Simulation summary

Q: What does DFT (r2SCAN) give for CuHoP₂ (P4/nmm)?
A: The absorptive part ε2 of the interband dielectric function averaged from 800 to 2500 nm is 15.

Q: What does DFT (r2SCAN) give for CaRuRhP2 (I-4m2)?
A: The absorptive part ε2 of the interband dielectric function averaged from 800 to 2500 nm is 22.